SrCuInS3 (P21/m); TASK (remark: doubtful); electron effective mass 1.12 m_e
In$_5$Ga$_3$Te$_4$Se$_4$ (Cm), 2D sheet, 1 layer; HSE06+D3(BJ); electron effective mass 0.30 m_e
CoSb$_2$O$_3$Br$_2$ (P-1), 2D sheet, 1 layer; r2SCAN+rVV10 (remark: not the ground state; doubtful); electron effective mass 3.84 m_e
MgCu$_2$SiS$_2$Se$_2$ (Fmm2); r²SCAN; electron effective mass 0.23 m_e
CuTa$_2$O$_6$ (Imm2); r2SCAN+D3(BJ)-ATM; electron effective mass 2.21 m_e
Cs3SbTe3 (R3m); HSE06; electron effective mass 0.49 m_e
K$_2$TaNbO$_6$ (Imm2); optB88-vdW; electron effective mass 0.44 m_e
Rb$_2$TeBr$_4$I$_2$ (I4/m); r²SCAN; electron effective mass 0.53 m_e
MgZnSi$_2$P$_4$ (I-4); PBEsol; electron effective mass 0.33 m_e
1T-CaI$_2$, 2D sheet, 1 layer; LDA; electron effective mass 0.59 m_e
Pb2Hg2SeS3 (P3m1); PBEsol; electron effective mass 0.16 m_e
CaTiPbO$_5$ (P-1); PBEsol; electron effective mass 0.43 m_e
AsP$_5$ (Cm); LDA (remark: doubtful: the gap is so narrow that the bands may be inverted); electron effective mass 0.38 m_e
ScIn$_3$Ga$_2$Al$_4$N$_{10}$ (C2); r²SCAN; electron effective mass 0.26 m_e
LiCuAg$_2$Cl$_4$ (I-42m); HSE06; electron effective mass 0.39 m_e
Ba3Sr3BiSb2Cl3 (Cm); HISS (remark: doubtful); electron effective mass 0.45 m_e
ZrS2 (R-3m), sheet, 3 layers; HISS; electron effective mass 0.48 m_e
Cs$_3$GaAs$_2$ (C2/c); PBEsol+D3(BJ); electron effective mass 0.24 m_e
CuNbO$_3$ (P-1); HSE06; electron effective mass 1.41 m_e
In$_4$AlP$_4$Sb (Imm2); r2SCAN+D4+SOC; electron effective mass 0.09 m_e
Ti$_3$Ni$_2$Pt$_2$Bi$_4$ (C2); PBEsol; electron effective mass 0.42 m_e
Mg2Hg2TeSe3 (Pm); LMBJ; electron effective mass 0.18 m_e
NaLiRaSnSe$_4$ (I-4); r²SCAN; electron effective mass 0.60 m_e
MoTe$_2$ (P-6m2), 2D sheet, 4 layers; HSE12 (remark: doubtful); electron effective mass 0.44 m_e
AgBC4P4 (P-43m); MVS; electron effective mass 1.84 m_e
Sb$_2$SeTe$_2$ (P2/m); r2SCAN+D3(BJ); electron effective mass 0.21 m_e
monoclinic I6 K2 Rb1 Tl3 (C2/m, monoclinic); PBEsol (remark: doubtful: it relaxed to a cell whose proportions differ from the given one's by over 8%); electron effective mass 0.39 m_e
Sr$_2$V$_2$O$_7$ (C2/m); PBEsol (remark: doubtful); electron effective mass 2.09 m_e
Ga$_2$SeTe$_2$ (Cc); r²SCAN; electron effective mass 0.31 m_e
ZnTe (R-3m), 2D sheet, 2 layers; mTASK; electron effective mass 0.12 m_e
CaPb$_3$Ge$_2$O$_8$ (C2); PBEsol; electron effective mass 1.26 m_e
ScIn$_4$N$_5$ (I4/m); r²SCAN; electron effective mass 0.15 m_e